First-principles data

Compound; Space group; Theory; Result
C₃Cr₄Si₃Y₂; C2/c, no. 15; r2SCAN meta-GGA; "Vzz(Y) -2.15 ×10²¹ V/m²; EFG asymmetry parameter η at the Y site 0.46"
NiCu4Ga; C2/m; r2SCAN meta-GGA; "Vzz(Ni) 3.01 ×10²¹ V/m²; EFG asymmetry parameter η at the Ni site 0.04; absolute value of the nuclear quadrupole coupling constant of nickel 11.8 MHz; highest NQR transition frequency for Ni 5.89 MHz; Vzz(Ga) -3.37 ×10²¹ V/m²; EFG asymmetry parameter η at the Ga site 0.22"
CoAu₂(CN)₈·8H₂O; P-1, no. 2; r²SCAN+rVV10; "Vzz(Co) -16.4 ×10²¹ V/m²; EFG asymmetry parameter η at the Co site 0.20; absolute value of the nuclear quadrupole coupling constant of cobalt 166 MHz; highest NQR transition frequency for Co 35.5 MHz"
CeK₂S₃; C2/m, no. 12; r²SCAN+rVV10; "Vzz(Ce) 3.07 ×10²¹ V/m²; EFG asymmetry parameter η at the Ce site 0.27"
AlGa₂MnS₆; C2/c, no. 15; r2SCAN meta-GGA; "Vzz(Mn) -1.31 ×10²¹ V/m²; EFG asymmetry parameter η at the Mn site 0.51; absolute value of the nuclear quadrupole coupling constant of manganese 10.5 MHz; highest NQR transition frequency for Mn 3.00 MHz; Vzz(Ga) 2.43 ×10²¹ V/m²; EFG asymmetry parameter η at the Ga site 0.99"
CuAu2Ga2; Cmc21; r2SCAN meta-GGA; "Vzz(Cu) -1.56 ×10²¹ V/m²; EFG asymmetry parameter η at the Cu site 0.46; absolute value of the nuclear quadrupole coupling constant of copper 8.27 MHz; highest NQR transition frequency for Cu 4.28 MHz"
Al₁₆Ir₇Sc₆; Fm-3m, no. 225; r2SCAN meta-GGA; "Vzz(Sc) 5.18 ×10²¹ V/m²; EFG asymmetry parameter η at the Sc site 0.00; absolute value of the nuclear quadrupole coupling constant of scandium 27.5 MHz; highest NQR transition frequency for Sc 5.90 MHz"
Cs₃Dy₃S₈Zr; R-3m, no. 166; r²SCAN+rVV10; "Vzz(Cs) -16.6 ×10²¹ V/m²; EFG asymmetry parameter η at the Cs site 0.39; absolute value of the nuclear quadrupole coupling constant of cesium 1.38 MHz; highest NQR transition frequency for Cs 0.291 MHz; Vzz(Zr) 1.31 ×10²¹ V/m²; EFG asymmetry parameter η at the Zr site 0.00"